## RbZnCdBO3Cl2 (R3)
evGW@r²SCAN results
calculated energy band gap: 6.52 eV

## tetragonal Ti3Pt4 (No. 139), +1.6% uniaxial strain along [100], other dimensions held
MEAM (force field) results
lowest optical-branch frequency at the BZ center (negative for an imaginary mode): 81.35 cm⁻¹

## orthorhombic Pb3S2Se (No. 71)
PET-OMAD-S (machine-learned potential) results
formation enthalpy: -0.54 eV per atom

## orthorhombic CuAgIn4Sn4 (No. 38)
LDA results
remark: doubtful: it includes the strain energy of another functional's geometry
formation enthalpy: 0.06 eV per atom

## tetragonal VPd2Au (No. 123)
SevenNet-0 (machine-learned potential) results
remark: without LO-TO splitting
ω_max(Γ): 229 cm⁻¹

## monoclinic ZrTiTa4Mo6 (No. 12), at 7.5 GPa
PET-OMat-S (machine-learned potential) results
lowest optical-branch frequency at the BZ center (negative for an imaginary mode): 108.1 cm⁻¹

## cubic CrFeCoGa (No. 216), on the lattice of CrFeCoSi
PBEsol results
remark: doubtful
lowest optical-branch frequency at the BZ center (negative for an imaginary mode): 226.0 cm⁻¹

## rhombohedral In3Al2P4Sb (No. 160), on the lattice of In3Ga2P4Sb
PBEsol results
electronic DOS in a window of about ±0.2 eV centered on the Fermi energy: 0.082 states/eV per atom

## monoclinic SnAs (No. 12)
r²SCAN+D3(BJ) results
crystal density: 5.768 g/cc
average distance from each atom to its closest neighbor: 2.645 Å
unit cell dimension a: 16.54 Å
unit-cell edge length b: 4.064 Å
lattice parameter c: 10.06 Å
∠(a, c) of the conventional cell: 98.41 °

## half-Heusler TaFeSb
PBEsol+DMFT results
largest persistent d-electron local moment in the paramagnet: 0.034 μB
maximum equal-time d-shell moment: 1.645 μB

## tetragonal RuPb2 (No. 140), at 3 GPa
r2SCAN results
electronic DOS in a window of about ±0.2 eV centered on the Fermi energy: 0.774 states/eV per atom

## rhombohedral Ru2CoAl4 (No. 166)
HSE06 results
remark: without LO-TO splitting
ω_max(Γ): 355 cm⁻¹